Calculated properties

- BeTlAlSe4 (I-4): BEEF-vdW bulk modulus B0 36 GPa
- CsNa4CuO2Se (P4/mmm): GGA-PBEsol bulk modulus B0 32 GPa
- CsK3AuCl3 (Pm-3m): GGA-PBEsol bulk modulus B0 16 GPa
- MgCd2Zn2O5 (Imm2): MACE-MPA-0+D3(BJ) (machine-learned potential) bulk modulus B0 114 GPa
- Lu5YO9 (P3m1): GGA-PBEsol bulk modulus B0 161 GPa
- TaAsP (P4/nmm): GGA-PBEsol bulk modulus B0 160 GPa
- BeZnTeSe (Pmc2_1): PET-MAD-S 1.6 (machine-learned potential) bulk modulus B0 57 GPa
- WPd2Ag (P4/mmm): PET-MAD-S 1.6 (machine-learned potential) bulk modulus B0 160 GPa
- NbMn4Cd (F-43m): GGA-PBEsol bulk modulus B0 220 GPa
- ZrTaW2Si2 (Fmm2): PET-OMat-S (machine-learned potential) bulk modulus B0 214 GPa
- MgGa2Te4 (I-4): PET-OMat-S (machine-learned potential) bulk modulus B0 25 GPa
- Au2Ga2Se3S (Cm): GGA-PBEsol bulk modulus B0 31 GPa
- Ba2CuAgN (P4/mmm): GGA-PBEsol bulk modulus B0 54 GPa
- HfV5 (Cmmm): PET-OMat-S (machine-learned potential) bulk modulus B0 142 GPa
- Mg2ScPd (F-43m): GGA-PBEsol bulk modulus B0 75 GPa
- LaAg5F8 (I-4m2): GGA-PBEsol bulk modulus B0 73 GPa